DFT results

Q: What does DFT-HSE06 give for RbLuS$_{2}$ (P6$_{3}$/mmc, hexagonal)?
A: The lowest optical phonon frequency at Γ (imaginary shown as negative) is 35.82 cm-1.

Q: What does rVV10 give for ordered MoSSe$_{0.5}$Te$_{0.5}$ (Cm, monoclinic)?
A: The K$_{0}$ is 52 GPa.

Task: estimate the r2SCAN+D3(BJ) result for Mg$_{2}$GeO$_{4}$ (Imma, orthorhombic) (on the lattice of Mg2SiO4).
Answer: computed E$_{g}$ (direct) 4.234 eV
When Mg2GeO4 (spinel, Fd-3m) is measured, the optical gap is 5.1 eV (film, spectroscopic ellipsometry).

Q: What does PET-OMat-S (machine-learned potential) give for ordered ZnS$_{0.2}$Se$_{0.8}$ (R3m, rhombohedral)?
A: The ΔE$_{f}$ is -0.73 eV per atom.

Task: estimate the DFT-PBEsol result for Lu5C (R-3m).
Answer: K$_{0}$ 57 GPa

Q: What does DFT (LDA) give for AuS$_{2}$ (Pa$\bar{3}$, cubic)?
A: The cell volume per atom is 18.4 Å³/atom.

Task: estimate the DFT-HSE06 result for MgY$_{2}$Sc (P4/mmm, tetragonal).
Answer: Debye characteristic temperature from elastic data 288.6 K

Q: What does PET-MAD-S 1.6 (machine-learned potential) give for FrRbAg$_{2}$Te$_{2}$ (P$\bar{3}$m1, trigonal)?
A: The C$_{44}$ is 9.68 GPa, the ν (Hill average) is 0.279, the isotropic aggregate V$_{P}$ is 2.607 km/s, the isotropic aggregate V$_{S}$ is 1.443 km/s and the Debye characteristic temperature from elastic data is 143.6 K.

Task: estimate the r2SCAN+SOC result for MnAl (Pm$\bar{3}$m, cubic) (+1.6% biaxial strain in the (110) plane).
Answer: average DOS within approximately ±0.2 eV of the Fermi level 0.520 states/eV per atom, max. atomic spin moment m$_{s}$ 3.404 μ_B and maximum absolute site-resolved orbital moment m$_{orb}$ 0.011 μ_B
When unstrained MnAl (τ, P4/mmm) is measured, the ordered moment is 1.94 μB (for Mn).

Q: What does MACE-MPA-0 (machine-learned potential) give for Sr$_{2}$TaO$_{4}$ (I4/mmm, tetragonal) (at 2 GPa)?
A: The lowest optical phonon frequency at Γ (imaginary shown as negative) is 82.39 cm-1.

Q: What does GAM give for delta-Al$_{3}$Ni$_{2}$ (+2.25% shear strain between [0001] and [11-20])?
A: The lowest optical phonon frequency at Γ (imaginary shown as negative) is 205.9 cm-1.

Task: estimate the DFT-PBEsol result for Nb6PtGa (Pm-3).
Answer: cell volume per atom 16.8 Å³/atom

Task: estimate the MACE-MPA-0 (machine-learned potential) result for Mg2Sb2O7 (C2/m).
Answer: lowest optical phonon frequency at Γ (imaginary shown as negative) -43.86 cm-1

Task: estimate the DFT-PBEsol result for CoAlGe (P4/nmm) (-1% biaxial strain in the (110) plane).
Answer: lowest optical phonon frequency at Γ (imaginary shown as negative) 141.3 cm-1

Q: What does DFT (LDA) give for ZrMn$_{2}$O$_{6}$ (P$\bar{3}$1m, trigonal) (at 10 GPa) (remark: not the ground state)?
A: The computed electronic band gap is 0.78 eV.

Task: estimate the PET-MAD-S 1.6 (machine-learned potential) result for Mg$_{2}$PdPtH$_{8}$ (C2/m, monoclinic).
Answer: cell volume per atom 9.4 Å³/atom